bcc Mo(110) / FeB-type TiSi(010) junction, bottom layer named first, 14:3 surface-cell coincidence, residual strain ≤ 1.6%, close-packed rows at 1° to those of the preceding crystal | r²SCAN (remark: an idealized interface; a lower structure may exist) | net Bader charge per area of the lower Mo: -0.8 e/nm² | net Bader charge per area of the upper TiSi: 0.8 e/nm²
bare a-Al2O3, reaction Al(Me2amd)3* + 3 H* (on O) → Al vacancy holding 3 H + Al(Me2amd)3(g) (Me2amd = N,N'-dimethylacetamidinate) at a top Al atom (originally bonded to 3 O), 1.11 nm^2 surface supercell | RPBE//r2SCAN+rVV10 (remark: not checked against measurements; a state may be metastable; crowded by its periodic images; one patch of a glass that a learned potential made) | desorption energy of the etch product: -0.22 eV
gas-phase reaction Si(iPr)(OMe)3 → SiH(OMe)3 + propene | r2SCAN-D4//PBE0-D3(BJ) (remark: not checked against measurements) | reaction enthalpy at 298 K: 124.1 kJ/mol
Na2Au [I4/mcm], r2SCAN structure | r2SCAN + SOC | ballistic conductance per area (across the (001) plane): 0.668 ×10¹⁵ S/m² | ballistic conductance per area (across the (100) plane): 0.344 ×10¹⁵ S/m² | ballistic conductance per area (across the (110) plane): 0.305 ×10¹⁵ S/m² | ballistic conductance per area (across the (101) plane): 0.577 ×10¹⁵ S/m² | ballistic conductance per area (across the (111) plane): 0.530 ×10¹⁵ S/m²
fragmentation of surface-bound CNH2 into surface-bound NH2 and a carbon adatom on the nickel-terminated (100) face of delta-Ni2Si (axes chosen so that b < a < c) | RPBE//rev-vdW-DF2 (remark: the surface itself rearranges) | activation barrier from the adsorbed reactant: 1.36 eV
3-layer stack of α-In2Se3 (fourfold side down) in AbBcA BcCaB CaAbC stacking, stacking listed bottom to top, anions in uppercase | rev-vdW-DF2 with spin-orbit coupling (remark: not checked against measurements; rough, as the gap is nearly or fully closed) | share of the conduction band minimum on layer 2 from the bottom: 5 % | share of the conduction band minimum on layer 3 from the bottom: 50 %
fourth transition state in the aqueous cleavage of the Si-N bond of Si(NH2)3-N(SiH3)2 (a cluster model of silicon nitride) by HF2⁻ with NH4⁺, 3 further explicit waters, etchant at 1 mol/L, its parts already together, associative path; at this point: Si-N breaks and H transfer | B3LYP-D4/C-PCM | Si-N distance (bond to the leaving group): 2.857 Å | magnitude of the imaginary frequency: 113 cm-1
gas-phase electron–YCl2I collision process yielding the YClI⁺ fragment ion, a neutral Cl atom and 2 free electrons | CCSD(T)//ωB97X-D3(BJ) (remark: not checked against measurements) | thermochemical threshold energy at 0 K: 11.89 eV
a-HfO2 on a-In3GaZn2O8, In atom (bonded to 5 O at 2.04 to 2.23 Å; 2.4 Å from the defect's centre; 2.5 Å into the amorphous In3GaZn2O8 from the interface) at an O vacancy (charge +2; 1.6 Å into the amorphous In3GaZn2O8 from the interface) in a stack | HSE06 ΔSCF (remark: atoms' shifts narrowly missed their lab check; one small model of the interface; includes a wider rearrangement of the stack) | core-level In 3d binding-energy shift (relative to the mean line inside the amorphous In3GaZn2O8 without the defect): 0.53 eV
isolated neutral Ru–Os diatomic system, lowest electronic state found, relative to the separated-atom limit | scalar-relativistic PBE0 (remark: not checked against measurements) | interaction energy (0.9 Å apart): 390.8 eV | interaction energy (1 Å apart): 232.1 eV
InGaZnO4 (amorphous), In atom (neighbours O at 2.00, 2.07, 2.09 and 2.16 Å; nearest metal Zn at 3.13 Å; 2.24 Å from the defect) at an O vacancy (charge +2; the missing O was bonded to 2 In and 1 Zn; nearest metals Zn at 2.1 Å, In at 2.2 Å, In at 2.4 Å, Ga at 3.1 Å and Ga at 3.4 Å) | HSE06 on r2SCAN geometries (remark: such values missed their lab check, which had only other elements; a learned potential made the glass) | quadrupole coupling C_Q of ¹¹⁵In: -351 MHz | field-gradient asymmetry η: 0.44
gaseous Ir(CO)3⁺, singlet, cation of: tricarbonyliridium | ωB97X-D3(BJ) | zero-point energy: 0.695 eV | lowest harmonic wavenumber: 60 cm-1 | highest harmonic wavenumber: 2334 cm-1
aqueous-phase oxidation of SiH(OH)2-GeH3 (a model cluster for SiGe) with H2O2 at the Si-Ge bond, 1 M etchant, +3 explicit H2O, multi-step oxidation | ωB97M-V/SMD//B3LYP-D4 (remark: this method missed its lab check) | electronic energy of the product complex relative to the separated reactants: -523.6 kJ/mol
interstitial N in the Σ11 (113)[1-10] symmetric tilt GB of CaF2-structured NiSi2, most favorable segregation site, 1 solute per 0.72 nm² | r²SCAN | shortest N-Si distance from the solute: 1.77 Å | shortest N-Ni distance from the solute: 2.16 Å | Bader charge of the N solute: -2.25 e | Voronoi volume of the N solute: 11.2 Å³
O vacancy near the interface of HfO2/SiO2 on the Si(001) substrate, Si(001)/a-SiO2, lower interface (#4), 1.3 Å into the SiO2, bonded to 2 Si | TASK (remark: one site in one model; the same calculation in HSE06 missed its lab check) | effective correlation energy U (charge +1): -1.21 eV
Al-Sc compound Al3Sc [No. 221], silicon at the scandium position (Si_Sc) | PBEsol + defect scattering theory (remark: not checked against measurements) | residual resistivity in the dilute limit: 10.6 μΩ cm per at.%
gaseous CuCl(SMe2) | PBE0-D3(BJ) | dipole moment: 8.29 D | HOMO energy: -6.80 eV | theoretical HOMO-LUMO gap: 5.96 eV | zero-point energy: 207.1 kJ/mol | standard entropy at 298 K: 379 J/(mol K) | harmonic wavenumber of the strongest infrared band: 1464 cm-1
the aqueous cleavage of the Si-B bond of SiH2(OH)-BH3⁻ (a cluster model of boron-doped silicon) by OH⁻, 3 further explicit waters, etchant at 1 mol/L, direct path with no adduct | PBE0-D3(BJ)/SMD//B3LYP-D4 (remark: this method missed its lab check; continuum solvation is poor at so high a charge) | Gibbs energy of the reactant complex relative to the separated reactants (25 °C): 22.8 kJ/mol | Gibbs energy of the first transition state relative to the separated reactants (H transfer, 25 °C): 150.1 kJ/mol | Gibbs energy of the intermediate relative to the separated reactants (with the bond whole, 25 °C): 77.7 kJ/mol | Gibbs energy of the second transition state relative to the separated reactants (Si-O forms, Si-B breaks and H transfer, 25 °C): 95.4 kJ/mol | Gibbs energy of the product complex relative to the separated reactants (25 °C): -85.2 kJ/mol
polar orthorhombic (Pca21) ZrO2 with Mg on 3.12% of the cation sites and compensating vacancies on 1.56% of the O sites, (001) film at -3% biaxial strain, one quasi-random Zr31MgO63 cell | r²SCAN (remark: not checked against measurements) | mean static permittivity (at fixed strain): 23.7 | static permittivity normal to the film (at fixed strain): 28.0 | mean optical permittivity: 4.98 | static permittivity along the long axis a (at fixed strain): 19.8 | static permittivity along b (at fixed strain): 23.5 | static permittivity along the polar axis c (at fixed strain): 28.0
elementary step Ti(NH2)(HI)I2* → Ti(NH2)I2* + HI* on TiN(100) with mixed N/Ti termination | harmonic transition-state theory on optB88-vdW//rev-vdW-DF2 (remark: the same calculation in rev-vdW-DF2 missed its lab check on barriers; the path may not begin at the reactant's pose) | log10 of the backward rate constant in s⁻¹ (300 °C, per site at unit coverages): 11.9
TiN/Al0.67Sc0.33N/TiN stack in short circuit ((0001)-oriented wurtzite film, Ti-terminated (111) electrodes), 10-cation-layer film, minority cations ordered in zigzag chains, rocksalt TiN electrodes strained to the film lattice, monodomain with sharp interfaces, at the contact where P points toward the electrode | r2SCAN+rVV10 (remark: not checked against measurements; the electrode is strained by up to 5.6%) | areal density of contacts from the film's Sc to the electrode's Ti: 25.3 per nm² | shortest length of contacts from the film's Sc to the electrode's Ti: 2.78 Å | mean length of contacts from the film's Sc to the electrode's Ti: 3.68 Å | areal density of contacts from the film's Al to the electrode's Ti: 21.7 per nm² | shortest length of contacts from the film's Al to the electrode's Ti: 3.00 Å | mean length of contacts from the film's Al to the electrode's Ti: 3.02 Å
monoclinic (P21/c) HfO2 with Gd on 12.5% of the cation sites and Nb on 12.5% of the cation sites, stress-free, one quasi-random Hf24Gd4Nb4O64 cell | LDA (remark: not checked against measurements) | shortest edge of the pseudocubic cell: 5.072 Å | middle edge of the pseudocubic cell: 5.180 Å | longest edge of the pseudocubic cell: 5.224 Å
OH-terminated amorphous HfO2 (6.7 OH nm⁻²), reaction O-H* + Hf(NMe2)4 → O-Hf(NMe2)3* + HNMe2 (Hf(NMe2)4 = tetrakis(dimethylamido)hafnium) at a full inhibitor layer of butylphosphonic acid (bound by BuPO3H2 + OH* → PC4H10O3* + H2O; 3.3 per nm²), A = 1.19 nm², P = 10 Pa | transition-state theory on ωB97M-V//r2SCAN+rVV10 (remark: not checked against measurements; from a constrained structure, not a true saddle; one patch of a glass that a learned potential made; with estimated vibrations) | log10 of the net rate per site in s⁻¹, ignoring competing reactions (150 °C): -20.0 | log10 of the net rate per site in s⁻¹, ignoring competing reactions (250 °C): -17.6 | log10 of the net rate per site in s⁻¹, ignoring competing reactions (350 °C): -15.9
clean (110) surface of molybdenum, surface Mo atom (bonded to H and 10 Mo; level with the adsorbate-free surface's top heavy atom; one of 2 alike) beside the adsorbed product of the step EtSH → SEt* + H* (EtSH dissociates at a bond to H), surface coverage 0.89 nm⁻² | PBEsol ΔSCF on r2SCAN+rVV10 geometries (remark: its lab check passed, but had no case like this; the product may have lower forms) | core-level Mo 3d5/2 binding energy (from the Fermi level, calibrated to one measured line): 227.72 eV | core-level Mo 3d5/2 binding-energy shift (relative to the substrate's own line): -0.17 eV
amorphous SiO2 with 4.1 OH per nm², reaction O-H* + Hf(NEtMe)4 → O-Hf(NEtMe)3* + HNEtMe (Hf(NEtMe)4 = tetrakis(ethylmethylamido)hafnium) at a full inhibitor layer of (dimethylamino)trimethylsilane (bound by SiMe3(NMe2) + H* → SiC3H9* + C2H7N; 2.8 per nm²), less one molecule per cell,, 1.45 nm² cell, gas at 10 Pa | transition-state theory on rev-vdW-DF2//r2SCAN+rVV10 (remark: not checked against measurements; from a constrained structure, not a true saddle; one patch of a glass that a learned potential made; the slab has a lower form; with estimated vibrations) | Arrhenius activation energy of the reaction from the adsorbed state (250 °C): 0.50 eV | log10 of the rate constant of the reaction from the adsorbed state in s⁻¹ (250 °C): 3.9 | log10 of the reverse rate constant in s⁻¹ (250 °C): -0.1 | log10 of the reaction probability per collision (250 °C): -10.4
interstitial H near the interface of amorphous HfO2 on amorphous InGa3Zn2O8, 0.9 Å into the amorphous InGa3Zn2O8 from interface 2, bonded to 1 O at charge +1, bonded to 1 Hf + 2 Zn at charge -1 | HISS (remark: one site in one model; shallow levels aren't counted) | stable charge across the gap of amorphous InGa3Zn2O8: 1 e
the gas-phase reaction CH3CH2SH + SiH(NH2)3 → H2 + Si(NH2)3(SCH2CH3), second reactant: a molecular model of a hydride on nitride; surface modeled: silicon nitride | PBE0-D3(BJ)//ωB97X-D3(BJ) (remark: not checked against measurements) | activation enthalpy at 298 K (from separated reactants, singlet path): 132.6 kJ/mol
dissociative electron capture by gaseous Co(SiCl3)(CO)4 to form the Co(SiCl3)(CO)3⁻ anion and neutral CO | B2GP-PLYP-D3(BJ)//ωB97X-D3(BJ) (remark: not checked against measurements; the double hybrid and the other functionals disagree; spin-contaminated) | thermochemical threshold energy at 0 K: 0.32 eV
NH3 adsorbed on 4H-SiC(0001), with one H on each top Si atom, coverage 1.02 per nm², intact | HSE06-D3//r2SCAN+rVV10 (remark: not checked against measurements) | adsorption energy (negative if bound): -0.13 eV
the reaction BOC(CH3)(CHC(CH3)(O))* → acac* + B* on Co(0001), acac: acetylacetonate | r2SCAN+rVV10//rev-vdW-DF2 (remark: not checked against measurements) | reaction energy (each species adsorbed separately): 0.81 eV
dipolar dissociation (DD) channel e⁻ + Hf(SiH3)Cl3 → Cl⁻ + [Hf(SiH3)Cl2]⁺ + e⁻ (gas phase) | ωB97M-V//ωB97X-D3(BJ) (remark: not checked against measurements) | thermochemical threshold energy at 0 K: 9.17 eV
gas-phase reaction SiPhF3 → SiF3 + Ph | a collision-limit estimate on ωB97M-V//PBE0-D3(BJ) (remark: not checked against measurements) | log10 of an upper bound on the high-pressure rate constant in s⁻¹ (200 °C): -32.5 | log10 of an upper bound on the high-pressure rate constant in s⁻¹ (300 °C): -23.5 | log10 of an upper bound on the high-pressure rate constant in s⁻¹ (400 °C): -17.2